{"formula": "(3 NH₂ + 1 NH₃) per 4 top Al atoms on AlN(0001)", "case": "Hf(NO3)4 adsorbed, 1.00 nm² cell, gas at 10 Pa", "xc": "transition-state theory on HSE06-D3(BJ)//r2SCAN+rVV10", "remark": "not checked against measurements; the adsorbed molecule has a nearly broken bond; the polar slab has an unscreened field", "log10 of the equilibrium fractional coverage by the intact molecule, ignoring reactions (250 °C)": -9.0}
{"formula": "methylated a-SiO₂ (SiOCH model) with 2.8 Si-CH₃ and 1.4 OH per nm²", "case": "H2O adsorbed on a full inhibitor layer of acetic acid (bound by AcOH + OH* → C2H3O2* + H2O; 0.7 per nm²), 1.45 nm² cell, gas at 10 Pa", "xc": "transition-state theory on ωB97M-V//r2SCAN+rVV10", "remark": "r2SCAN+rVV10 missed its lab check on layers' densities and losses; one patch of a glass that a learned potential made; the slab may have a lower form", "log10 of the equilibrium fractional coverage by the intact molecule, ignoring reactions (250 °C)": -6.8}